Computed values

| Crystal | Symmetry | Case | Functional | Magnetic moment [μB/atom] | experimental value |
|---|---|---|---|---|---|
| H4MnO2F2 | C2/m | - | DFT-HSE06 | 0.56 | - |
| YCo3 | R-3m | +0.8% strain applied along the [0001] axis | vdW-DF-cx | 0.81 | unstrained YCo3 (R-3m): saturation moment per atom 0.38 μB (crystalline, average Co moment) |